DFT results

With HSE06, we obtain for a Ga atom (bonded to 2 O at 1.83 to 1.85 Å and 2 N at 1.87 to 1.99 Å; bonded to the added N; 1.0 Å into the amorphous InGa3Zn2O8 from the interface) at an O vacancy with 2 N in place of 2 O beside it (charge 0; 0.2 Å into the amorphous InGa3Zn2O8 from the interface) in a stack of amorphous HfO2 film on amorphous InGa3Zn2O8 (remark: one small model of the interface; includes a wider rearrangement of the stack; atoms move off their sites) a Ga IAO charge (ground state) of 0.86 e.